Computed values

compound & case & theory & remark & E(product) − E(empty glass) − E(free molecule) [eV] \\
\hline
SiBCN (amorphous, 8 at% H, model formula Si$_{28}$B$_{24}$N$_{54}$C$_{8}$H$_{10}$) & reaction B-N + HBr → B-Br + H-N of one molecule with one B-N bond, reaction at one typical bond 1.44 Å long, with 2 N and 1 C around the attacked boron and 2 B and 1 Si around the outgoing nitrogen, whose remaining bonds lie 98° and 129° from the reacting bond & rev-vdW-DF2 on r²SCAN+rVV10 geometries & the same calculation in r2SCAN+rVV10 missed its lab check on reaction energies; the glass is a bond-switching model; this glass's gap and easiest reactions may be those of defects; the attacked bond doesn't fully break & 0.51 \\